Computed values

We ran PW91 on MoTaAs3 (C2/m) (+1% uniaxial strain parallel to [100]) and found that its near-Fermi-level density of states (DOS, window half-width ≈ 0.2 eV) is 0.441 states/eV per atom. When InAlAsSb (R3m) is calculated with PBE, the lowest optical phonon frequency at Γ (imaginary shown as negative) is 45.97 cm⁻¹. When unstrained MgCl2 (R-3m) is measured, the band gap is 9.2 eV. We ran HSE06@PBE on alpha-magnesium chloride (R-3m) (biaxial ε∥ = +2%, (0001) plane) and found that its calculated bandgap energy is 6.67 eV. When Mg2PtPd (Fm-3m) is calculated with EAM (force field), the V/N is 17.8 Å3/atom. When a sheet of ScSbSe3 is calculated with PBE (remark: doubtful), the ionisation energy is 4.76 eV. We ran LDA on ordered Mg0.5Zn0.5Te (P-4m2) and found that its lowest optical phonon frequency at Γ (imaginary shown as negative) is 48.66 cm⁻¹. We ran PBE on K2WAgBr6 (Fm-3m) and found that its near-Fermi-level density of states (DOS, window half-width ≈ 0.2 eV) is 1.197 states/eV per atom. When Fe4GeSi3 (R3) is calculated with LDA, the V/N is 10.8 Å3/atom.